Computed values

Formula; Space group; Functional; Remark; Result; experimental value
fluorite CdF2; Fm-3m; revPBE; -; "highest phonon at Γ with LO-TO splitting 346 cm⁻¹; LO phonon at Γ 346 cm⁻¹"; zone-centre LO phonon = 384 cm⁻¹ (fluorite, single crystal, 295 K)
T′-Nd2CuO4; I4/mmm; rVV10; the same as without the splitting, since it is a metal in rVV10; highest phonon at Γ with LO-TO splitting 493 cm⁻¹; -